Computed values

Calculations on As substituting for Se in Sn2SeTe (space group R-3m) (1 in 7) with DFT (PBE) yield an a of 4.393 Å, a c-axis lattice parameter of 21.63 Å, an average nearest-neighbor distance at the 6-coordinate dopant site of 2.941 Å and a volume change per atom of -0.275 %.
With DFT (r2SCAN), we obtain for Pb2SSe (space group P4/nmm) an a of 4.298 Å and a c-axis lattice parameter of 12.18 Å.